Simulation summary

With r2SCAN meta-GGA, we obtain for CrNiSi2 (R3, no. 146) a maximum local moment m_max of 1.62 μB, a magnetic polarization J of 0.00 T, a magnitude of the spin polarisation P at the Fermi energy of 0.00 % and an energy advantage of parallel spin alignment over the best alternative arrangement of -14 meV per magnetic atom. With PBEsol+DMFT at 600 K with a fixed double counting, paramagnetic, we obtain for Th2Tc3Co (C2/m, no. 12) (double counting: fixed, kelvin: 600) an energy gap from paramagnetic DMFT of 0.0 eV, a DMFT mass renormalization of 1.40, a linear specific-heat coefficient γ (DMFT, per f.u.) of 26.9 mJ/(mol K²), a maximum persistent local magnetic moment along one axis in the paramagnetic state (DMFT) of 0.50 μB and a max. local √⟨m_z²⟩ (DMFT) of 1.74 μB.